Calculated properties

1. pristine hexagonal La2O3(0001), surface O atom (bonded to 3 La, and to Hf of the adsorbate; 0.5 Å above the adsorbate-free surface's top heavy atom) beside the adsorbed product of the step Hf(NMe2)4 → Hf(NMe2)3* + NMe2*, surface coverage 0.83 nm⁻²: r2SCAN+rVV10 (remark: the product may have lower forms) O-La bond length (min) 2.37 Å, longest O–La bond length 2.50 Å, O(surface)-Hf(adsorbate) bond distance 2.19 Å